First-principles data

DFT-r2SCAN run on La1 Se5 Y4 (#12) finished: shear elastic modulus = 35.3 GPa, Young's modulus = 92.4 GPa, Poisson coefficient = 0.31, ρ = 5.96 g cm⁻³, bulk modulus B = 80.8 GPa, A^U = 3.8
DFT-r2SCAN run on Cu1 La2 P3 Rh4 (#115) finished: shear elastic modulus = 59.4 GPa, Young's modulus = 159 GPa, Poisson coefficient = 0.34, ρ = 8.31 g cm⁻³, bulk modulus B = 161 GPa, A^U = 0.15